First-principles data

one-shot HSE06 on r2SCAN+rVV10 orbitals and geometries gives a free-standing (100) film of 5 cation layers cut from polar orthorhombic (Pca21) Hf0.5Zr0.5O2 (polar axis c, Hf and Zr in alternate planes, bare) (remark: not checked against measurements) a specific surface energy (mean of both faces) of 1.44 J/m², a ΔE_tot w.r.t. the bulk P21/c phase of 523.4 meV per cation and a bulk energy of the parent phase with respect to monoclinic P21/c bulk of 66.1 meV per cation. r2SCAN on r2SCAN+rVV10 geometries predicts that a freestanding (111)-oriented ZrO₂ thin film 5 cation layers thick, cut from the ferroelectric orthorhombic Pca2_1 phase (polar axis c, 1×2 cell, with 1 × (O²⁻ added on the positive face and O²⁻ taken off on the negative face) per 92 Å² cell) (remark: not checked against measurements) has a specific surface energy (mean of both faces) of 1.28 J/m², a ΔE_tot w.r.t. the bulk P21/c phase of 415.8 meV per cation, a bulk energy of the parent phase with respect to monoclinic P21/c bulk of 50.0 meV per cation, a reaction energy ΔEr for placing charges on the bare slab's two surfaces (per pair, exothermic if negative) of -0.772 eV and an electron potential energy in vacuum outside the positive polar surface minus that outside the negative one of 0.29 eV. r2SCAN+rVV10 gives an isolated slab with 8 metal-atom layers built from bulk P21/c HfO₂ in the (010) orientation (bare) (remark: not checked against measurements) a specific surface energy (mean of both faces) of 1.82 J/m², a ΔE_tot w.r.t. the bulk P21/c phase of 373.5 meV per cation and an absolute vacuum-level difference between the two surfaces of 0.00 eV. r2SCAN on r2SCAN+rVV10 geometries gives a freestanding (0001)-oriented film of wurtzite GaN (P63mc, 4 cation layers thick) (2×2 cell, with 3 × (OH⁻ added on the positive face and H⁺ added on the negative face) per 35 Å² cell) (remark: not checked against measurements) a specific surface energy (mean of both faces, relative to the crystal and free H2O at 0 K) of 0.19 J/m² and a total energy referenced to the bulk P63mc wurtzite crystal and isolated H₂O molecules (T = 0 K) of 51.0 meV per cation. r2SCAN on r2SCAN+rVV10 geometries predicts that anatase TiO₂ (110) (bulk I41/amd, free-standing slab, 8 cation layers) (bare) (remark: not checked against measurements) has a specific surface energy (mean of both faces) of 1.31 J/m² and an absolute vacuum-level difference between the two surfaces of 0.00 eV.